SrLaAlO4 (Cmcm), (010) surface / DFT (r2SCAN) / ionization potential 4.15 eV
(010)-oriented Ba$_5$In$_4$Te$_4$S$_7$ surface (Imm2) / r²SCAN+rVV10 / ionization potential 5.80 eV
(0001)-oriented TlFeMo$_2$O$_8$ surface (P$\bar{3}$) / r²SCAN+U / ionization potential 7.32 eV
(11$\bar{2}$0)-oriented ZnAlAsS surface (R3m) / DFT (r2SCAN) / ionization potential 5.74 eV